{"compound": "MgMoCo", "space_group": "#7", "method": "DFT (r2SCAN)", "D_calc [g cm⁻³]": 6.11, "energy above the lowest-energy combination of other phases [meV/atom]": 66, "cohesive energy Ec [eV/atom]": 3.96, "N(EF) [per eV per atom]": 0.57}